DFT results

Calculations on RuSi in Pm-3m (in compression along [111], other stresses relaxed) with r2SCAN yield a d(Ru–Si) of the most stretched bond at compressive strain ε_c = 0% of 2.523 Å, a d(Ru–Si) of the most stretched bond at compressive strain ε_c = 0.8% of 2.528 Å, a d(Ru–Si) of the most stretched bond at compressive strain ε_c = 2% of 2.535 Å, a d(Ru–Si) of the most stretched bond at compressive strain ε_c = 4% of 2.547 Å, a d(Ru–Si) of the most stretched bond at compressive strain ε_c = 6% of 2.559 Å and a d(Ru–Si) of the most stretched bond at compressive strain ε_c = 8% of 2.570 Å.